r²SCAN run on m-ZrO2, Ge-O pair (Ge(Zr)–O(i)), defect charge 0, O site with CN = 4, host d(O–Zr) = 2.15–2.27 Å (remark: such values missed their lab check, which had only other elements) finished: initial-state Zr 3d core-level binding-energy shift relative to the perfect crystal (single atom 3.1 Å from the defect center, lower value of the 2 inequivalent sites at that distance) = -0.15 eV, initial-state Zr 3d core-level shift (CLS, binding-energy scale) from pristine bulk for one atom in the shell 3.1 Å from the defect center, higher in value of the shell's 2 site classes = -0.03 eV, ΔE_B(Zr 3d) w.r.t. perfect bulk (initial-state approx., 1 atom, 3.7 Å from defect center) = -0.25 eV, ΔE_B(Zr 3d) w.r.t. perfect bulk (initial-state approx., 1 atom, 3.9 Å from defect center) = -0.08 eV, ΔE_B(Zr 3d) w.r.t. perfect bulk (initial-state approx., 1 atom, 4.0 Å from defect center) = 0.08 eV